We ran optB88-vdW//rev-vdW-DF2 on the reaction Ni(EtCp)* → Ni(cyclo[C(CHCH3)CHCHCHCH])* + H* on Ni-terminated δ-Ni2Si(100) (axes b < a < c) (remark: this method puts whole depositions too far uphill) and found that its reaction energy with each species adsorbed separately is -0.26 eV.
When CH$_3$CH(CH$_2$)CH$_2$* → CH$_3$C(CH$_2$)CH$_2$* + H* on Al/Ir-terminated IrAl(110) is calculated with optB88-vdW//rev-vdW-DF2 (remark: the same calculation in rev-vdW-DF2 missed its lab check), the forward barrier E$_a$,fwd, referenced to the adsorbed reactant is 0.84 eV.